Simulation summary

Q: What does MS0 give for the (100) surface of Nb2Se in #12 (6.9 Å thick layer) (remark: doubtful)?
A: The density of states within about 0.2 eV of the Fermi energy is 0.623 states/eV per atom.

Q: What does optB88-vdW give for the (110) surface of ScHfZnIn in #99 (6.7 Å thick layer)?
A: The density of states within about 0.2 eV of the Fermi energy is 1.036 states/eV per atom.

Task: estimate the r²SCAN+rVV10 result for the (010) surface of Ti4Ni2P3 in Amm2 (10.7 Å film).
Answer: density of states within about 0.2 eV of the Fermi energy 0.646 states/eV per atom

Task: estimate the r²SCAN result for the (11-20) surface of LaScSe2 in #166 (4.0 Å thick layer) (remark: doubtful).
Answer: density of states within about 0.2 eV of the Fermi energy 0.898 states/eV per atom

Q: What does HSE12s give for Ba5Zn4Ga in #123?
A: The density of states within about 0.2 eV of the Fermi energy is 0.619 states/eV per atom.

Task: estimate the optPBE-vdW result for the (11-20) surface of InBi in #187 (12.0 Å thick layer).
Answer: density of states within about 0.2 eV of the Fermi energy 0.646 states/eV per atom

Task: estimate the HSE result for the (101) surface of Ti4RhPd in #123 (11.6 Å thick layer).
Answer: density of states within about 0.2 eV of the Fermi energy 0.517 states/eV per atom

Task: estimate the GGA-PBEsol result for a (10-10)-oriented slab of Ti4Nb3Pt2 (ca. 8 Å thick, in the ordered crystal's own setting, outermost Pt sites occupied by Pd).
Answer: density of states within about 0.2 eV of the Fermi energy 0.991 states/eV per atom